optB88-vdW//r²SCAN+rVV10 gives the reaction AcOH → C2H3O2* + H* (by C-H scission; AcOH = acetic acid) on bare Ru(0001) slab (simulation cell cross-section 1.01 nm²) (remark: not checked against measurements) an annealed-surface reaction energy, separated reactants to adsorbed products of -1.20 eV.

r2SCAN predicts that interstitial Ga in wurtzite GaN [P63mc] (net spin 0 μB at charge +3 and 1 μB at charge +2) (remark: such energies were too low in their lab check) has a vertical photoionization energy for electron emission from charge state +2 of 1.73 eV and an E$_{em}$^vert (h⁺ capture, initial q = +2) of 0.63 eV.

HSE06 predicts that an aluminum-on-nitrogen antisite in wurtzite AlN (charge 0, spin 1, about C3v symmetry, nucleus: N with 4 Al at 1.86 to 1.92 Å, 3.4 Å from the atom with the most spin, mean of 3 alike) has an a$_{iso}$(¹⁴N) of 1.89 MHz, a ¹⁴N dipolar HFCC A$_{dip}$ (A∥ = A$_{iso}$ + 2A_dip) of 0.55 MHz, a ¹⁴N NQCC of -0.51 MHz, an EFG asymmetry parameter η of 0.74, an atomic spin population (Voronoi partitioning) of 0.019 electrons and a s-orbital spin population in the atom's PAW sphere of 0.001 electrons.

RPBE + dilute-defect thermodynamics predicts that a native niobium interstitial in NbSi$_{2}$ (niobium silicide) [No. 180] (remark: not checked against measurements) has an effective energy of formation of the defect at low temperature, stoichiometric crystal of 5.70 eV.

transition-state theory with Eckart tunneling on ωB97M-V//ωB97X-D3(BJ) gives the gas-phase reaction CoCp(CO) + Si(OH)2(OSiH3)2 → CoH(OSi(OH)(OSiH3)2)Cp(CO) (second reactant: a molecular model of a geminal silanol; surface modeled: silica) (remark: not checked against measurements; needs a change of spin, so may be far slower) a log10 P$_{rxn}$ (per collision, singlet channel, T = 100 °C, high-pressure limit) of -19.4, a log10 P$_{rxn}$ (per collision, singlet channel, T = 200 °C, high-pressure limit) of -17.1, a log10 P$_{rxn}$ (per collision, singlet channel, T = 300 °C, high-pressure limit) of -15.5 and a log10 P$_{rxn}$ (per collision, singlet channel, T = 400 °C, high-pressure limit) of -14.4.

B3LYP-D4/C-PCM gives the intermediate in the aqueous oxidation of the Si-Si bond of SiH2(OH)-Si(SiH3)(GeH3)2 (a cluster model of SiGe) by HO2⁻ (3 further explicit waters, etchant at 1 mol/L, multistep oxidation; at this point: adduct) a d(Si–Si) for the bond to the leaving group of 2.384 Å.

LAK on r²SCAN geometries predicts that a Ga atom (neighbours O at 1.84, 1.90, 1.96, 2.00 and 2.07 Å; nearest metal Zn at 2.94 Å; 2.48 Å from the defect) at interstitial H (charge +1; as a hydroxyl; nearest metals Ga at 2.5 Å, Zn at 2.6 Å, Zn at 2.7 Å, In at 2.7 Å and Zn at 3.1 Å) in a-InGaZnO$_{4}$ (remark: such values missed their lab check; a learned potential made the glass) has a C_Q(⁷¹Ga) of -12.4 MHz and an EFG asymmetry parameter η of 0.59.

PBEsol + Boltzmann transport with a constant mean free path gives Ni$_{2}$Zn$_{3}$Ge (nickel zinc germanide) [No. 227] (cell and coordinates from the r²SCAN meta-GGA) (remark: not checked against measurements) an orbital contribution to the transverse MR ratio (3-axis avg., B·λ = 100 T·nm) of 4.0 %, an orbital contribution to the transverse MR ratio (3-axis avg., B·λ = 1000 T·nm) of 58 %, an ordinary (orbital) longitudinal magnetoresistance averaged over three axes at a field–mean-free-path product of 100 T nm of 2.6 % and an ordinary (orbital) longitudinal magnetoresistance averaged over three axes at a field–mean-free-path product of 1000 T nm of 37 %.

r²SCAN+rVV10 predicts that the reaction Si-O + H2O → Si-OH + H-O of one molecule with one Si-O bond in Hf$_{2}$Si$_{2}$O$_{5}$N$_{2}$ (amorphous) (local geometry of one bond chosen for a low-lying saddle point: length 1.64 Å, target Si attached to 3 O and 1 N, departing O attached to 1 Si and 2 Hf at 90° and 138° relative to the bond) (remark: not checked against measurements; a learned potential made the glass; other bonds change too; the search is unsure in glasses with a metal) has a ΔE(free molecule + empty glass → pre-reaction complex) of -0.89 eV.

HSE06 ΔSCF on r²SCAN geometries gives an O atom (neighbours Ga at 1.89 Å (which has 3 O), Zn at 2.02 Å (4 O), Zn at 2.04 Å (4 O), In at 2.26 Å (6 O); 2.75 Å from the defect) at interstitial H (charge -1; as H on metal; nearest metals Ga at 1.6 Å, Ga at 2.5 Å, Zn at 2.8 Å, Zn at 2.9 Å and Zn at 3.4 Å) in In-Ga-Zn oxide (amorphous, 1:3:2 metal atomic ratio) (remark: not checked against measurements; a learned potential made the glass; usually not the lowest form at this charge; includes a lasting rearrangement of the glass; without the cell's charged background, about 0.2 eV higher per unit of positive charge) a ΔBE(O 1s) relative to the O mean in the defect-free film of -0.04 eV.

r²SCAN + Boltzmann transport with a constant relaxation time gives TaSe$_{3}$ (tantalum selenide) [No. 11] (r2SCAN-relaxed structure, b < a < c) (remark: this method missed its lab check on Hall coefficients for a constant mean free path; without dispersion, so weakly bound layers or chains may lie too far apart; the mean Hall coefficient's sign depends on the scattering that is assumed; so anisotropic that a polycrystal's value can lie far from the mean) a 295 K ordinary Hall coeff. (low field, avg. over directions, − for electrons, + for holes) of -0.107 ×10⁻¹⁰ m³/C.

transition-state theory on optB88-vdW//r²SCAN+rVV10 predicts that trimethylindium adsorbed on clean (100)-oriented TiN surface (simulation cell cross-section 1.16 nm²) (remark: not checked against measurements) has an Arrhenius E$_{des}$ for intact molecular desorption at 250 °C of 1.17 eV, a 150 °C rate constant for desorption as the intact molecule, as log10(k/s⁻¹) of 4.2, a 250 °C rate constant for desorption as the intact molecule, as log10(k/s⁻¹) of 6.8, a 350 °C rate constant for desorption as the intact molecule, as log10(k/s⁻¹) of 8.6 and a 450 °C rate constant for desorption as the intact molecule, as log10(k/s⁻¹) of 9.9.

r2SCAN gives the (110) surface plane of TiAl$_{3}$ intermetallic [No. 139] (D022 structure, 16.2 Å slab, relaxed in the 1×1 cell, cut between atomic planes 1.35 Å apart, with Al outermost on one side and Ti and Al on the other, on the side cut with Al outermost, for the Ti atom 1.23 Å below the outermost atom) (remark: may depend on the slab's thickness; r2SCAN probably overstates the clean faces' magnetism) an out-of-plane displacement Δz from the bulk site (positive outward) of 0.03 Å, a displacement parallel to the surface from the ideal bulk site of 0.00 Å, a Bader charge of 0.92 e and a shortest titanium-aluminum distance of 2.706 Å.

r²SCAN ΔSCF on r²SCAN+rVV10 geometries predicts that a C atom (in C6H18N3Zr; bonded to 3 H and N; C-N 1.45 Å) of reacted ZrCp(NMe2)3 (split into C6H18N3Zr (on Al and O) and C5H5 (on Al)) on bare α-Al2O3(0001) (coverage 0.73 per nm²) (remark: not checked against measurements; other products may be lower) has a C 1s CLS w.r.t. C coordinated to 3 H and 1 N in the free CpZr(NMe2)3 molecule of -0.77 eV, an initial-state part of the C 1s shift (relative to C bonded to 3 H and N in gaseous ZrCp(NMe2)3) of 0.04 eV and a final-state (screening) part of the C 1s shift (relative to C bonded to 3 H and N in gaseous ZrCp(NMe2)3) of -0.81 eV.

PBE0-D3(BJ)//ωB97X-D3(BJ) gives the electron-attachment-induced cleavage of vapor-phase SO$_{2}$ into neutral SO and the atomic oxygen anion (remark: not checked against measurements) a reaction threshold energy from thermochemistry at 0 K of 3.94 eV.

r²SCAN+rVV10 predicts that the tetragonal P42/nmc phase of Hf$_{0.5}$Zr$_{0.5}$O$_{2}$ with Nb substituting on 12.5% of the cation sublattice, charge-balanced by vacancies on 3.12% of the cation sites (zero pressure, one Zr$_{14}$Hf$_{13}$Nb$_{4}$O$_{64}$ SQS) (remark: this method missed its lab check; the tetragonal cell is distorted, and is tetragonal only on average; linear only in small fields) has a one third of the trace of the static dielectric tensor at fixed strain of 44.9, a minimum principal static dielectric constant (clamped, constant strain) of 20.8, a second-largest principal static permittivity at constant strain of 55.0 and an ε$_{max}$^S (static, largest principal value) of 58.9.

PBE0-D3(BJ) predicts that the gas-phase reaction CF3CHCHC(CF3)O → CF2CHCHC(CF3)O + F (remark: not checked against measurements) has an enthalpy change for the reaction at 298 K of 411.4 kJ/mol and a reaction entropy change, ΔS$_{r}$, at 298 K and 1 bar of 147 J/(mol K).

LC-ωPBE-D3(BJ)/SMD//B3LYP-D4 gives the aqueous cleavage of the Ge-O bond of GeCl3-OGeH3 (a cluster model of GeO2) by HCl (3 further explicit waters, etchant at 1 mol/L, its parts already together, associative path) (remark: this method missed its lab check; the change with temperature is unreliable) a decadic logarithm of the Eyring–Polanyi rate per bond in s⁻¹ at 80 °C with the pre-formed etchant complex at 1 mol dm⁻³ of 3.2.

rev-vdW-DF2 gives BOCH(CH$_{2}$N(CH$_{3}$)$_{2}$)(CH$_{3}$) on Ni(111) (remark: this method missed its lab check) a formation energy with respect to gaseous BH$_{3}$, H$_{2}$O, CH$_{4}$, NH$_{3}$ and H$_{2}$ of 1.16 eV.

RPBE//rev-vdW-DF2 gives the reaction Ni(CH2CHCH2)(Cp)* → Ni(CH2CHCH2)* + (Cp)* on Ni/Si-terminated NiSi(111) precovered with 13.0 Si per nm² (cell cross-section 1.16 nm^2) (remark: DFT didn't follow the whole path; the reactant is unbound in this method, so this means little) an activation energy from the adsorbed reactant of 0.83 eV.

ωB97M-V//ωB97X-D3(BJ) predicts that the gas-phase insertion Al(CH3CH(CH3)O)(CH3)2 + SiH2 → Al(CH3CH(CH3)O)(SiH2CH3)(CH3) has a molar reaction enthalpy Δ$_{r}$H at T = 298 K of -209.3 kJ/mol, a Δ$_{r}$G(100 °C, 1 bar) of -146.1 kJ/mol, a Δ$_{r}$G(200 °C, 1 bar) of -128.9 kJ/mol, a Δ$_{r}$G(300 °C, 1 bar) of -111.8 kJ/mol and a Δ$_{r}$G(400 °C, 1 bar) of -94.8 kJ/mol.

harmonic transition-state theory on optB88-vdW//rev-vdW-DF2 predicts that the reaction cyclo[C(CH3)(Si)CHCHCHCH]* → (MeCp)* + Si* on Si-terminated PtSi(011) (axes b < a < c) (remark: the same calculation in rev-vdW-DF2 missed its lab check on barriers) has a log10 k$_{f}$(200 °C) in s⁻¹ of 8.1, a log10 k$_{f}$(300 °C) in s⁻¹ of 9.3, a log10 k$_{f}$(400 °C) in s⁻¹ of 10.1 and a common logarithm of the rate constant of the back reaction in s⁻¹ per site, at 300 °C and unit coverages of 9.0.

RPBE//rev-vdW-DF2 gives Rh(C₂H₄)Cl₂(ads) → RhCl₂(ads) + C₂H₄(ads) on Rh(111) an activation energy from the adsorbed reactant of 0.61 eV.

ωB97M-V//ωB97X-D3(BJ) predicts that the gas-phase dissociation of the weakly bound complex SnH$_{2}$(OH$_{2}$)⁻ into SnH(OH$_{2}$) and H⁻ (remark: not checked against measurements) has a ΔE$_{diss}$(0 K) of 3.05 eV.

PBE0-D3(BJ) predicts that the gas-phase reaction SiMe3(OEt) + NH3 → SiMe2(NH2)(OEt) + CH4 (remark: not checked against measurements; the barrier from the reactants' complex may be much higher) has a one-step barrier height in enthalpy at 298 K with respect to the free reactants of 185.9 kJ/mol and a ΔS‡ (298 K, 1 bar), one step, relative to separated reactants of -150 J/(mol K).

optB88-vdW//rev-vdW-DF2 gives CH3OH adsorbed on Mo(111) (remark: the same calculation in rev-vdW-DF2 missed its lab check on binding energies) an adsorption Gibbs free energy ΔG$_{ads}$(T, p) at T = 200 °C and p = 10 Pa, harmonic approximation of 0.23 eV, an adsorption Gibbs free energy ΔG$_{ads}$(T, p) at T = 300 °C and p = 10 Pa, harmonic approximation of 0.46 eV and an adsorption Gibbs free energy ΔG$_{ads}$(T, p) at T = 400 °C and p = 10 Pa, harmonic approximation of 0.69 eV.

r²SCAN+rVV10 predicts that zirconium on the hafnium sublattice at the 90-degree head-to-tail (011) domain wall in Pca21-phase HfO$_{2}$ (b↔c twin, operation (a,c,b), charge state 0, defect at (0.5, 0.5, 0) in the nonpolar parent cell, one defect per 74 Å² of domain wall) has a shortest Zr bond length at the most stable site at the domain wall of 2.02 Å, a Bader charge of Zr at its most stable site at the domain wall of 2.68 e, a shortest bond length of Zr in the energetically favoured domain of 2.03 Å and a QTAIM (Bader) net charge of Zr in its favored domain of 2.69 e.

r²SCAN-D4//ωB97X-D3(BJ) predicts that the gas-phase dissociative ionization e⁻ + Ru(allyl)(CO)2 → Ru(allyl)(CO) + CO⁺ + 2 e⁻ (remark: not checked against measurements) has a reaction threshold energy from thermochemistry at 0 K of 16.14 eV.

PBE0-D3(BJ)//ωB97X-D3(BJ) predicts that gaseous TaO2 (name: tantalum dioxide) (remark: not checked against measurements) has a vertical IP of 8.81 eV, an ionization energy (adiabatic) of 8.72 eV, an E(neutral) − E(anion) with both at the neutral equilibrium geometry of 2.06 eV, an electron affinity (adiabatic) of 2.06 eV and a vertical detachment energy of the anion of 2.15 eV.

r2SCAN gives an O atom (bonded to 1 In, 2 Ga and 1 Zn; to 1 In and 2 Ga without the defect; 3.71 Å from the defect) at interstitial H (charge -1; as a hydroxyl; nearest metals In at 2.5 Å, In at 2.7 Å, Ga at 2.8 Å, In at 2.8 Å and In at 2.9 Å) in In-Ga-Zn oxide (amorphous, 2:2:1 metal atomic ratio) (remark: such values missed their lab check; a learned potential made the glass; metals trap two of the electrons, and in HSE06 such forms are almost never as stable as charge +1) a ¹⁷O QCC (C_Q) of -2.54 MHz and an EFG asymmetry parameter η of 0.88.

ωB97M-V//PBE0-D3(BJ) predicts that gaseous Ir(iPr-amd)(chd) (chd: 1,3-cyclohexadiene, iPr-amd: N,N'-diisopropylacetamidinato) has a ground-state multiplicity of 1.

harmonic transition-state theory on optB88-vdW//rev-vdW-DF2 gives Sc(C$_{2}$H$_{5}$)I$_{2}$* + H* -> ScI$_{2}$* + C$_{2}$H$_{6}$* on Al/Sc-terminated Al$_{3}$Sc (111) (remark: the same calculation in rev-vdW-DF2 missed its lab check on barriers; the saddle is only one stage's, and another may be higher; DFT didn't follow the whole path) a common logarithm of the rate constant of the forward reaction in s⁻¹ per site, at 200 °C and unit coverages of 4.7, a common logarithm of the rate constant of the forward reaction in s⁻¹ per site, at 300 °C and unit coverages of 6.2, a common logarithm of the rate constant of the forward reaction in s⁻¹ per site, at 400 °C and unit coverages of 7.3 and a common logarithm of the rate constant of the back reaction in s⁻¹ per site, at 300 °C and unit coverages of 7.2.